* WMo7 (space group P4/mmm), neutral Mo-on-W antisite, 32-atom cell, W-rich: DFT (LDA) (remark: doubtful: it includes the strain energy of another functional's geometry) E_f 0.03 eV
* GeTe (space group P4/m), (001) surface, 9.9 Å film: HISS E_vac − E_CBM 4.19 eV [measured: GeTe (R3m): electron affinity = 4.2 eV (2e+20 carriers per cm³, from Al-Al2O3-GeTe junction, tunnelling)]